Calculated properties

[HSE06] near-interfacial H_i defect in an a-ZrO2/a-SiO2 stack, 0.8 Å into the amorphous SiO2 from interface 1, bonded to 1 O at charge +1, bonded to 1 Zr at charge -1 (remark: one site in one model; its depth differs with its charge): total spin magnetization in charge state +1 = 0.00 μ_B, shortest bond length of the H atom, to O, charge state +1 = 0.962 angstrom, q_IAO(H), charge state +1 = 0.41 e
[ωB97M(2) with measured sublimation enthalpies] reaction MoI4(g) + 2 H2O(g) → Mo(s) + O2(g) + 4 HI(g) (remark: the same calculation in ωB97M-V missed its lab check): enthalpy of reaction at 298 K = 5.29 eV